DFT results

At the LAK ΔSCF on r²SCAN geometries level, an O atom (of a hydroxyl; neighbours In at 2.14 Å (which has 6 O), In at 2.17 Å (6 O); H at 0.968 Å; 0.97 Å from the defect) at interstitial H (charge -1; as a hydroxyl; nearest metals In at 2.7 Å, In at 2.8 Å, In at 2.9 Å, Ga at 2.9 Å and Zn at 3.1 Å) in amorphous indium gallium zinc oxide with an atomic ratio of In:Ga:Zn = 3:1:1 (remark: a learned potential made the glass; it may ionize in a larger cell; metals trap two of the electrons, and in HSE06 such forms are almost never as stable as charge +1; includes a lasting rearrangement of the glass; without the cell's charged background, about 0.2 eV higher per unit of positive charge) shows an O 1s chemical shift in binding energy, referenced to the average of all O sites in the defect-free film of 1.36 eV. According to r²SCAN ΔSCF on HSE06 geometries, an O atom (bonded to 1 Si at 1.56 Å and 1 Hf at 2.01 Å with an angle of 126°; 0.1 Å into the amorphous HfO2 from the SiO2/HfO2 interface nearest the channel's upper face) in a stack of HfO$_{2}$/SiO$_{2}$ bilayer on (001) silicon (remark: atoms' shifts narrowly missed their lab check; one small model of the interface; includes this model's interface dipole) has an O 1s core-level shift (CLS) from the average BE inside the amorphous SiO$_{2}$ covering the channel's upper face of -1.61 eV. At the r²SCAN ΔSCF on r²SCAN+rVV10 geometries level, an O atom (in C5H7O2; bonded to C; accepting 2 H bonds from O) of reacted acetylacetone (enol) (split into C5H7O2 (on Hf) and H (on O)) on (001)-oriented monoclinic HfO$_{2}$ after surface hydroxylation (7.6 × 10¹⁴ OH/cm² in bridging sites) (coverage = 0.95/nm2) (remark: not checked against measurements; other products may be lower) shows a shift in oxygen 1s binding energy from that of oxygen bonded to carbon in acetylacetone vapor of -1.03 eV, an initial-state part of the O 1s shift (relative to O bonded to C in gaseous Hacac) of 0.19 eV and a final-state (screening) part of the O 1s shift (relative to O bonded to C in gaseous Hacac) of -1.22 eV. At the r²SCAN ΔSCF on r²SCAN+rVV10 geometries level, an O atom (in C3H7O2Si; bonded to C; accepting 2 H bonds from O) of the adsorbed product of the step O-SiMe2(NMe2)* + HCOOH → O-SiMe2(O2CH)* + HNMe2 (earlier: SiMe2(NMe2)2 binds at O-H and loses NMe2 as HNMe2) on OH-terminated α-cristobalite SiO$_{2}$(101) bearing 4.9 single Si–OH groups per square nanometer (coverage = 0.61/nm2) (remark: not checked against measurements; the product may have lower forms) shows an O 1s XPS chemical shift referenced to the O atom bonded to C in the free HCOOH molecule of -0.03 eV, an O 1s initial-state shift vs. C-bound O in HCOOH(g) of 1.25 eV and a final-state contribution to the O 1s core-level shift relative to O bonded to C in gas-phase HCOOH of -1.28 eV. At the HSE06 ΔSCF on r²SCAN geometries level, an O atom (neighbours Ga at 1.86 Å (which has 4 O), Zn at 1.95 Å (5 O), Ga at 2.03 Å (4 O), Ga at 2.09 Å (5 O); 3.92 Å from the defect) at an O vacancy holding two H (charge 0; as two H on metals; the missing O was bonded to 3 Ga; nearest metals Ga at 1.9 Å, Ga at 2.0 Å, Ga at 2.4 Å, Ga at 3.3 Å and Ga at 3.4 Å) in amorphous Ga-Zn-O with Ga:Zn = 2:1 (remark: not checked against measurements; a learned potential made the glass) shows an O 1s chemical shift in binding energy, referenced to the average of all O sites in the defect-free film of 0.14 eV. At the LAK ΔSCF on r²SCAN geometries level, an O atom (of a hydroxyl; neighbours Ga at 1.88 Å (which has 4 O), Zn at 1.93 Å (4 O); H at 1.005 Å; 1.0 Å from the defect) at interstitial H (charge +1; as a hydroxyl; nearest metals Ga at 2.5 Å, Zn at 2.5 Å, Zn at 2.9 Å, In at 3.1 Å and In at 3.4 Å) in low-density a-InGaZnO$_{4}$ (ρ = 5.24 g/cm³) (remark: a learned potential made the glass; without the cell's charged background, about 0.2 eV higher per unit of positive charge) shows an O 1s chemical shift in binding energy, referenced to the average of all O sites in the defect-free film of 1.41 eV. At the LAK ΔSCF on r²SCAN geometries level, an O atom (of a hydroxyl; neighbours Zn at 1.95 Å (which has 4 O), Zn at 2.13 Å (4 O), In at 2.22 Å (6 O); H at 0.996 Å; 1.0 Å from the defect) at interstitial H (charge -1; as a hydroxyl; nearest metals Zn at 2.3 Å, Zn at 2.4 Å, In at 2.5 Å, Ga at 2.6 Å and Ga at 2.8 Å) in amorphous indium gallium zinc oxide with an atomic ratio of In:Ga:Zn = 1:1:2 (remark: a learned potential made the glass; it may ionize in a larger cell; metals trap two of the electrons, and in HSE06 such forms are almost never as stable as charge +1; without the cell's charged background, about 0.2 eV higher per unit of positive charge) shows an O 1s chemical shift in binding energy, referenced to the average of all O sites in the defect-free film of 0.79 eV. At the LAK ΔSCF on r²SCAN geometries level, an O atom (neighbours Ga at 1.82 Å (which has 4 O), In at 2.08 Å (6 O), In at 2.14 Å (6 O)) in amorphous indium gallium zinc oxide with an atomic ratio of In:Ga:Zn = 3:2:1 (undefected host, quenched structure no. 1) (remark: not checked against measurements; a learned potential made the glass) shows an O 1s chemical shift in binding energy, referenced to the average of all O sites in the defect-free film of -0.14 eV.